According to r²SCAN+rVV10, a surface Ti atom (bonded to 7 Si, and to O and C of the adsorbate; level with the adsorbate-free surface's top heavy atom) beside reacted Mo(CO)6 (split into C6MoO5 (on Si and Ti) and O (on Si and Ti)) on pristine C54 TiSi₂(001) (coverage 0.64 × 10¹⁴ cm⁻²) (remark: the thin slab distorts; the surface is metastable, as it has a lower form; other products may be lower) has a minimum Ti–Si bond length of 2.57 angstrom, a d_max(Ti–Si) of 2.96 angstrom, a Ti–O bond length to the adsorbate of 2.26 angstrom and a Ti–C bond length to the adsorbate of 2.51 angstrom. At the harmonic transition-state theory on rev-vdW-DF2 level, bond scission in SiBrI₂* yielding SiBrI* + I* on Si-terminated HfSi(210) (axes chosen so that b < c < a) (remark: this method missed its lab check on barriers) shows a log10 kf(200 °C) in s⁻¹ of 12.0, a log10 kf(300 °C) in s⁻¹ of 12.1, a log10 kf(400 °C) in s⁻¹ of 12.1 and a log10(k_rev/s⁻¹) at 300 °C, per site at unit coverages of 8.7. At the transition-state theory on r²SCAN+rVV10 level, the reaction S-S + H2O → S-OH + H-S of one molecule with one S-S bond in amorphous GeS₂ network (single 2.06 Å S–S bond, a low-TS choice, attacked S linked to 1 S and 1 Ge, leaving S linked to 1 S and 1 Ge at an angle of 106° to the bond) (remark: not checked against measurements; a learned potential made the glass; other bonds change too; may be several orders of magnitude too high; no tunnelling or back reaction) shows a log10 rate coefficient (s⁻¹, molecule already at the bond, 25 °C) of -22.7 and a lg r at 25 °C (reaction frequency r per bond in s⁻¹, gas uptake equilibrated at 1 bar) of -26.0. According to PBEsol on r²SCAN geometries, an Ag_Si center in trinickel silicide in No. 221 (chemical potentials bounded by the elemental phases or spontaneous vacancy formation, competing compounds not considered) (remark: not checked against measurements) has a dissolution energy of Ag from bulk Ag (Ni-rich) of 1.48 eV and a dissolution energy of Ag from bulk Ag (Si-rich) of 3.60 eV. At the DD-r²SCAN level, Ni on Hf's site in HfSiO4 in I41/amd (in its lowest form at each charge) (remark: the supercell may bias an open shell's anisotropy; not checked against measurements) shows an algebraically smallest eigenvalue of Pij, the elastic dipole tensor, in the -1 charge state with EF at the valence-band edge (positive if the crystal expands) of -8.8 eV, a middle of the three eigenvalues of the elastic dipole P, charge state q = -1, Fermi level pinned at the VBM, P > 0 for expansion of -5.8 eV and a largest principal value of the elastic dipole tensor in charge state -1 with the Fermi level at the VBM (positive for lattice expansion) of -0.4 eV. According to HSE06 on r²SCAN geometries, an extra Pt atom in fluorosilicate glass (SiOF) with 7% F (charge state 0, averaged over the lowest-energy site in each cell) (remark: not checked against measurements; the glass is a bond-switching model) has a formation energy with μ_Pt set to the energy of an isolated Pt atom of -1.33 eV. According to binary-encounter-Bethe (BEB) theory on G0W0 levels//ωB97X-D3(BJ), gaseous SnClI3 (name: chlorotriiodotin) (remark: not checked against measurements) has a total cross section for ionization by electron impact at 12 eV of 1.92 Å², a total cross section for ionization by electron impact at 15 eV of 6.36 Å², a total cross section for ionization by electron impact at 20 eV of 12.4 Å², a total cross section for ionization by electron impact at 30 eV of 19.4 Å², a total cross section for ionization by electron impact at 50 eV of 23.1 Å² and a total cross section for ionization by electron impact at 70 eV of 22.8 Å². At the RPBE on rescaled PBEsol geometries level, a free-standing 1.84 nm thick (110) film of Co in Fm-3m (15 atomic layers) (remark: not checked against measurements) shows an excess energy with respect to bulk at 0 K of 0.161 eV/atom and a (E − E_bulk)/A at 0 K (A the nominal surface area) of 2.17 J/m^2. At the transition-state theory on HSE06-D3(BJ)//r²SCAN+rVV10 level, the reaction SnCl4(g) → SnCl3* + Cl* (dissociative adsorption) at the two atoms of one dimer (bare Ge and bare Ge) on otherwise Cl-terminated Ge(001)-(2×1) (periodic surface cell, 2.56 nm²) (remark: r2SCAN+rVV10 missed its lab check on barriers) shows a log10 k (s⁻¹) for barrier crossing from the adsorbed state, 300 °C of 10.8, a log10 k (s⁻¹) for barrier crossing from the adsorbed state, 400 °C of 11.0 and a log10 k (s⁻¹) for barrier crossing from the adsorbed state, 500 °C of 11.2. At the r²SCAN+rVV10 level, N₂ (one molecule) on hexagonal bilayer SiO₂ (free-standing, no defects) (in its energy well inside the pore) shows a widening of the pore, nearest-O in-plane shift away from the guest, averaged of 0.02 angstrom and a widening of the pore, nearest-Si in-plane shift away from the guest, averaged of 0.01 angstrom. According to HSE06, Hf_In-Mg_In in cubic indium sesquioxide (charge +1, spin 1/2, on the In site with 6 O at a mean 2.18 Å and the In site with 6 O at a mean 2.19 Å, about C1 symmetry, nucleus: Mg with 6 O at 2.12 to 2.20 Å, part of the defect, 2.18 Å from the atom with the most spin) has a ²⁵Mg nuclear quadrupole coupling constant of 6.24 MHz, an EFG asymmetry parameter η of 0.21, a ∫(ρ↑ − ρ↓) dV over the atom's Voronoi cell of -0.004 electrons, a site-projected net spin of s character (PAW sphere) of -0.001 electrons and a spin-up minus spin-down p occupation in the atom's PAW sphere of -0.001 electrons. At the PBEsol level, the band of the N-H stretch of NH bonded to two Si (5 modes per cell) at the reacting site before the step N-H* + HfCl4 → N-HfCl3* + HCl on β-Si₃N₄(101̄0) covered with NH₂ (4.5 nm⁻²) and NH (4.5 nm⁻²) (supercell cross-section 1.3 nm²) shows a mean bond distance of the stretching bonds of 1.027 angstrom. At the LAK on r²SCAN geometries level, an O atom (bonded to 1 In and 3 Zn; 3.56 Å from the defect) at an O vacancy (charge +2; the missing O was bonded to 1 In and 4 Zn; nearest metals Zn at 2.0 Å, Zn at 2.1 Å, Zn at 2.3 Å, In at 2.4 Å and Zn at 3.0 Å) in amorphous oxide of In and Zn in the atomic ratio 1:3 (remark: such values missed their lab check; a learned potential made the glass; includes a lasting rearrangement of the glass) shows a ¹⁷O quadrupolar coupling constant C_Q of 2.74 MHz. According to r²SCAN molecular dynamics, one impact of a neutral 25 eV Ar atom on hydroxylated monoclinic HfO2(-111), with 2.3 terminal OH, 2.3 bridging OH and 2.3 H2O per nm² (projectile launched perpendicular to the surface, aimed to miss hydrogen at height 0.2 Å by 1.16 Å and oxygen at depth 0.3 Å by 1.18 Å, 0 K substrate, negative depths lie above the highest host atom) (remark: the total energy wasn't well conserved; one trajectory, not a mean) has a projectile KE after 1.2 fs of 25.02 eV, a projectile KE after 7.1 fs of 24.91 eV, a projectile KE after 13 fs of 23.91 eV, a projectile KE after 19 fs of 20.05 eV, a projectile KE after 26.1 fs of 15.45 eV and a projectile KE after 33.9 fs of 14.34 eV. At the RPBE//rev-vdW-DF2 level, the reaction Pt(CH3)3(Cp)* + O* → Pt(CH2)(CH3)2(Cp)* + OH* on Pt(111) shows a transition-state energy relative to the separately adsorbed reactants of 1.06 eV. At the PW6B95-D3(BJ) on a saddle from the learned potential OrbMol-v2 level, the gas-phase ligand exchange Nb((CH3)3CN)(N(CH3)2)3 + SiH(CH3)3 → NbH((CH3)3CN)(N(CH3)2)2 + Si(CH3)3(N(CH3)2) (remark: not checked against measurements; DFT didn't confirm this saddle) shows an electronic energy of the singlet transition state relative to the separated reactants of 26.1 kJ/mol. According to PBEsol on r²SCAN+rVV10 geometries, a free-standing (110) film of 8 cation layers cut from monoclinic (P21/c) Hf0.5Zr0.5O2 (Hf and Zr in alternate planes, with 1 × (O replaced by 2 Cl) on each face per 38 Å² cell) (remark: not checked against measurements) has a specific surface energy (mean of both faces, relative to the crystal and free HCl and H2O at 0 K) of 0.60 J/m^2, an excess energy over the bulk monoclinic (P21/c) polymorph and free HCl and H₂O molecules at 0 K of 179.1 meV per cation, a ΔE_bulk of the parent phase relative to the m-phase (P21/c) of 0.1 meV per cation, a ΔE per O → 2 Cl exchange vs. the bare slab (HCl in, H₂O out, negative if favorable) of -2.026 eV and a magnitude of the vacuum-level step across the film of 0.13 eV. According to r²SCAN with half a core hole, an O atom (neighbours Zn at 1.86 Å (which has 3 O), Ga at 1.87 Å (4 O), Zn at 1.92 Å (4 O)) in amorphous oxide of Ga and Zn in the atomic ratio 1:1 (defect-free quenched configuration #5, spectral broadening 1 eV, measured ZnO peak used as the energy calibration standard) (remark: such values missed their lab check; a learned potential made the glass) has an oxygen K-edge photoabsorption onset (defined by σ reaching 0.25 Mb) of 531.85 eV, an absorption-weighted mean photon energy ⟨E⟩ at the O K edge from 528 to 548 eV of 539.31 eV, an E_peak (O K-edge XAS, peak 1 of 4) of 534.4 eV, an O K-edge XAS peak position (peak 2 of 4) of 538.1 eV, a position of the 3rd of 4 oxygen K-edge X-ray absorption peaks of 542.9 eV and an energy position of peak 4 of 4 in the O K-edge X-ray absorption near-edge structure of 545.4 eV. At the RPBE//rev-vdW-DF2 level, Co(CO)₄_ad → Co(CO)₃_ad + CO_ad on I-precovered CoSi₂(111) (Si-term., 5.4 I_ad/nm²) (cell cross-section 1.12 nm^2) (remark: the barrier may be too high, as the path starts above the reactants' lowest state; the reactant is unbound in this method, so this means little) shows an activation barrier relative to the adsorbed reactant of 0.63 eV. According to DD-PBE0 on HSE06 geometries, a Cu_Mg center in magnesia (charge +1, spin 1, about Oh symmetry, nucleus: Cu with 6 O at 2.03 Å, part of the defect and with the most spin) (remark: transition-metal guests' couplings missed their lab check; much of the isotropic part may be the PAW potential's error; the orbital term is left out, and may be large) has a Fermi contact contribution to the ⁶³Cu hyperfine coupling of -334 MHz. According to ωB97M-V/SMD//B3LYP-D4 with no outer waters, the aqueous species Y(C₂H₄NO₂)₂(H₂O)₄⁺ (dodecahedral, singlet, ligand bound by 2 amine N and 2 carboxyl O; ligand, in any protonation state: glycinate) has an IAO partial charge of Y of 1.40 e, a mean intrinsic atomic orbital charge per glycinate ligand of -0.54 e, an average H2O ligand charge (IAO) of 0.17 e and a q_IAO(most positive H) of 0.433 e. According to r²SCAN+rVV10, an S atom (bonded to 2 C, and to Ti of the surface) of intact adsorbed thiophene on bare anatase-phase TiO₂ (101) substrate (coverage 0.86 × 10¹⁴ cm⁻²) has a d(S–C) of 1.72 angstrom, a S–Ti bond length to the surface of 2.88 angstrom and a vertical distance above the highest heavy atom of the adsorbate-free surface of 2.0 angstrom. At the RPBE on rescaled r²SCAN geometries level, an Arᵢ center in tantalum heminitride in No. 162 (at 1 bar Ar, assuming no compound formation) (remark: not checked against measurements; the lowest interstitial has a host atom off its site, which may take a high barrier to reach; in the undisturbed crystal it would dissolve less, bind to vacancies more strongly and perhaps move faster) shows a log₁₀ ceq (dissolved Ar atoms per host atom, T = 100 °C) of -171.0, a log₁₀ ceq (dissolved Ar atoms per host atom, T = 400 °C) of -98.0 and a log₁₀ ceq (dissolved Ar atoms per host atom, T = 800 °C) of -64.1. At the RPBE ΔSCF on r²SCAN+rVV10 geometries level, an O atom (in C6H5CoO; bonded to C) of the adsorbed product of the step CoCp(CO)2 → Co(C5H5)(CO)* + CO* on Cu(111) (clean surface) (coverage 1.14 × 10¹⁴ cm⁻²) (remark: its lab check passed, but had no case like this; not fully relaxed in its magnetic state; the product may have lower forms) shows an O 1s core-level binding energy relative to EF (calibrated against one experimental peak) of 531.53 eV.